Calculated properties

[r²SCAN] Sn4AuCa5 (P4/mmm, tetragonal): minimum Ca–Au interatomic distance = 3.11 Å, minimum Ca–Sn interatomic distance = 3.32 Å
[r²SCAN+rVV10] UPb2Ag2S6 (C2/m, monoclinic): minimum Ag–S interatomic distance = 2.48 Å, minimum U–S interatomic distance = 2.55 Å, minimum Pb–S interatomic distance = 2.85 Å